First-principles data

(-111)-oriented monoclinic HfO2 with a hydroxylated surface holding 2.3 terminal OH, 2.3 bridged OH and 2.3 H2O per square nanometre, C atom (in C2H7N, which has no bond to the surface; bonded to 3 H and N; one of 2 alike) of reacted Hf(NMe2)4 (split into C6H19HfN3 (with H from the slab, on Hf and O) and C2H7N (with H from the slab, with no bond to the surface)), coverage 0.76 per nm² by PBEsol ΔSCF on r²SCAN+rVV10 geometries (remark: not checked against measurements; other products may be lower) -> C 1s CLS referenced to C bonded to 3 H and N in free Hf(NMe2)4, average of 8 like atoms 0.26 eV
α-cristobalite SiO2(101) with 4.9 single silanols per nm², band of the umbrella of CH3 bonded to C (mixed with the bend of CH bonded to two C and Ru; C-C stretch of CH bonded to two C and Ru; 2 modes per cell) at the reacting site before the step O-Ru(EtCp)* + N2H4 → O-Ru(NHNH2)* + EtCpH (earlier: Ru(EtCp)(dmpd) binds at O-H and loses dmpd as Hdmpd; dmpd = 2,4-dimethylpentadienyl), 1.6 nm² cell by rev-vdW-DF2 (remark: not checked against measurements) -> integrated IR absorption intensity per cell, polarised along the surface normal 0.2 km/mol